Simulation summary

Task: estimate the r2SCAN result for hexagonal YH3O3.
Answer: calculated band gap 4.37 eV

Q: What does r2SCAN give for GaIn5P3Sb3 (space group No. 25)?
A: The formation energy is -0.28 eV per atom.

Task: estimate the PBEsol result for a (0 1 0) slab of TiNb3Ga2 (space group No. 65) (thickness t = 13.0 Å).
Answer: work function 4.31 eV

Q: What does PBEsol give for the (100) surface of Mg3La2Co2 (space group C2/m) (9.9 Å film)?
A: The work function is 2.89 eV.

Task: estimate the mTASK result for Cd substituting for Al (site 2 of 2) in Sc3Ga3Al2N8 (space group Cmm2) (1 in 4).
Answer: net spin moment of the cell 1 μB and largest spin moment on one atom 0.272 μB

Q: What does HSE06 give for Ba2Sr4Te5S (space group No. 2)?
A: The bulk modulus is 34 GPa.

Task: estimate the r2SCAN result for MoIr3Co2 (space group No. 2).
Answer: density of states within about 0.4 eV of the Fermi level 0.911 states/eV per atom, spin polarisation near the Fermi level -34.39 % and largest spin moment on one atom 1.685 μB

Task: estimate the optB88-vdW result for TiNbRu2 (space group No. 123).
Answer: density of states within about 0.4 eV of the Fermi level 0.832 states/eV per atom

Task: estimate the r2SCAN+rVV10 result for cobalt replacing zinc (Co(Zn)) in monoclinic ZnWO4 (substitution level 1/8).
Answer: net spin moment of the cell 3 μB and largest spin moment on one atom 2.616 μB

Task: estimate the r2SCAN+D3(BJ) result for an atomically thin sheet of Cu2ZrS3 (space group No. 11) (layer number N = 1).
Answer: electron affinity 4.61 eV

Task: estimate the vdW-DF result for a neutral potassium vacancy (V(K)) in KZnSb (space group No. 187) (24 atoms per supercell, pure elements as reference) (remark: doubtful).
Answer: formation energy 2.30 eV

Task: estimate the optB88-vdW result for a (1 0 0) slab of Ti5Au2Al (space group No. 139) (thickness t = 10.0 Å).
Answer: work function 4.24 eV

Task: estimate the HSE06 result for the neutral phosphorus self-interstitial (P(i)) in InGa5P6 (space group No. 146) (calculated in a cell of 24 atoms).
Answer: calculated widest gap near the Fermi level 0.647 eV and calculated gap between filled and empty levels 0.000 eV

Task: estimate the LDA result for CuGaGe (space group No. 216).
Answer: calculated band gap 0.00 eV

Q: What does r2SCAN give for a (0 1 0) slab of TaNb2Mo3 (space group No. 38) (thickness t = 9.6 Å)?
A: The work function is 3.76 eV.

Q: What does PBEsol give for a (1 0 0) slab of Ga2AlNP2 (space group No. 119) (thickness t = 5.5 Å)?
A: The calculated band gap is 0.23 eV.